Formula  Symmetry  Case  Method  Remark  Result
N–O bond cleavage in adsorbed NO, leaving N* and O*, on TaSi2(10-12) with Si termination  -  -  r2SCAN+rVV10//rev-vdW-DF2  the same calculation in rev-vdW-DF2 missed its lab check; the surface itself rearranges  forward activation barrier from the adsorbed reactant 0.32 eV
bare a-InGaZnO4  -  F atom (in a molecule with no bond to the surface; bonded to Cl; 2.0 Å above the adsorbate-free surface's top heavy atom) of intact adsorbed ClF3, adsorbate coverage of 0.86 per nm²  r2SCAN+rVV10  one small patch, and a learned potential made the glass; partly dissociated, with a bond stretched by over 18%; at best metastable, as a reacted form is lower  length of the F–Cl bond 1.68 Å
2H-tungsten diselenide  -  Ga_W center, chemical potentials referenced to the elemental phases  r2SCAN+rVV10 with HSE06 band edges  not checked against measurements  defect formation energy with E_F halfway between the VBM and CBM 3.46 eV; ground-state defect charge for E_F − E_V = E_g/2 -1 e
the gas-phase reaction AsBr3 + H2O → AsBr2(OH) + HBr  -  -  PBE0-D3(BJ)  not checked against measurements; the barrier from the reactants' complex may be much higher  one-step enthalpic barrier at 298 K, measured from the isolated reactants 55.1 kJ mol⁻¹; entropy of activation at 298 K and 1 bar (elementary step, from separated reactants) -143 J/(mol K)
gas-phase DEA pathway of WF5(NH2) with WF5⁻ as the ionic fragment and NH2 as the neutral fragment  -  -  PBE0-D3(BJ)//ωB97X-D3(BJ)  not checked against measurements  E_th (thermochemical, 0 K) 1.08 eV
thermal ALD of Ru on Ru(0001) using Ru(Me-amd)2(CO)2 and O2  -  doses: 10 Pa for 2 s then 100 Pa for 10 s, with 5 s purges, Me-amd: N,N'-dimethylacetamidinate  a mean-field microkinetic model on r2SCAN+rVV10//rev-vdW-DF2 (worse than guessing on published processes)  this model missed its lab check; the model has no sink for the precursor's carbon, so any that stays limits growth  ALD window lower temperature limit, 50–400 °C scan 250 °C
clean RuAl(110)  -  O atom (in C5MoO5; bonded to C, and to Ru of the surface; one of 2 alike) of reacted Mo(CO)6 (split into C5MoO5 (on Al and Ru) and CO (on Al and Ru)), adsorbate coverage of 1.00 per nm²  RPBE ΔSCF on r2SCAN+rVV10 geometries  its lab check passed, but had no case like this; other products may be lower  binding energy of the O 1s photoemission line (zero at the Fermi level, calibrated using one measured line) 530.81 eV
an O vacancy holding two H in amorphous Ga-Zn oxide (Ga:Zn = 1:1)  -  mean over sites  HISS  a learned potential made the glass; not checked against measurements  reaction energy per H atom for vacancy filling by H2 gas (negative if favourable), vacancy charge 0 empty and 0 filled, E_F at the conduction band minimum 0.02 eV; reaction energy per H atom for vacancy filling by H2 gas (negative if favourable), vacancy charge +2 empty and 0 filled, E_F at the conduction band minimum -0.94 eV
quartz (silica)  P3_221  Hf_Si–H_i, total magnetic moment 0 μB for q = +1 and 1 μB for q = 0  DD-r2SCAN  one charge is never the lowest (negative U)  mass-weighted structural difference ΔQ = (Σ m_i ΔR_i²)^½ between charge states +1 and 0 4.73 amu^½ Å; ΔR_max between charge states +1 and 0 0.38 Å
second transition state in the aqueous cleavage of the P-O bond of PH(O)(OCH2CH3)-OCH2CH3 by OH⁻  -  3 further explicit waters, etchant at 1 mol/L, associative path; at this point: P-O breaks and 2 H transfers  B3LYP-D4/C-PCM  -  P-O bond distance (bond to the leaving group) 2.147 Å; imaginary frequency (absolute value) 132 cm-1
CuAu-I Ga0.5Al0.5As  -  Mo_i center, alloy with an ordered atomic arrangement  G₀W₀@r2SCAN + r2SCAN relaxation energies  a lower state may be missing; less sure for a partly filled d or f shell; not converged with the cell's size; not checked against measurements  (0/+) donor level above the valence band 0.96 eV
clean (001) surface of C54-type TiSi2  -  reaction hexyne → C6H9* + H* (by C-H scission; hexyne = 3-hexyne), lateral cell area: 1.57 nm²  RPBE//r2SCAN+rVV10  r2SCAN+rVV10 missed its lab check on barriers; the adsorbed molecule has a nearly broken bond; the slab has a lower form  activation barrier relative to the adsorbed state 0.67 eV
Cl(ads) as an atomic adsorbate on Si-terminated CoSi2(111)  -  -  r2SCAN+rVV10//rev-vdW-DF2  the same calculation in rev-vdW-DF2 missed its lab check  adsorbate binding energy (negative = attractive) -3.37 eV; E_f (vs. HCl(g), H2(g)) -1.10 eV
gaseous LaMe2  -  name: dimethyllanthanum  ωB97M-V without VV10//ωB97X-D3(BJ)  not checked against measurements  mean static electronic polarisability 28.6 Å^3
SF6 adsorbed on the bare (110) facet of Mo  -  undissociated, 0.89 molecules/nm²  r2SCAN+rVV10  at best metastable, as a reacted form is lower in r2SCAN+rVV10  total Bader charge summed over the adsorbate atoms, net of nuclear charge -0.09 e; adsorption-induced work function change -0.19 eV
O adatom defect in free-standing monolayer TiS3  -  -  r2SCAN+rVV10  a further charge may be stable  charge state with the lowest formation energy at midgap E_F 0.00 e